First-principles data

Q: What does PBEsol give for a sheet of AgBiCl4 (on the lattice of NaBiCl4)?
A: The ionization potential is 6.24 eV.